cobalt dioxide, 2D sheet, bilayer, 180° twist, O on top of Co
functional: LDA+U
magnetic moment: 0.3 μB/atom

cobalt chloride, 2D sheet
functional: DFT (r2SCAN)
magnetic moment: 1.0 μB/atom

VHfO4 (No. 119)
functional: PBE+U
magnetic moment: 0.2 μB/atom

nickel (No. 225)
functional: rSCAN
magnetic moment: 0.7 μB/atom
experiment: saturation moment per atom = 0.605 μB (absolute saturation)

iron(II) iodide, 2D sheet, parallel bilayer, I-on-I stacking
functional: DFT-PBE
magnetic moment: 1.3 μB/atom

Cu3PtNiCo (No. 156), 2:2 superlattice
functional: WC
magnetic moment: 0.2 μB/atom

CrTiN2 (No. 123), 3:3 superlattice
functional: DFT-PBEsol
remark: not the ground state
magnetic moment: 0.5 μB/atom

Bi2Pt2GdLa (No. 115), 1:1 superlattice
functional: DFT-PBE
magnetic moment: 1.2 μB/atom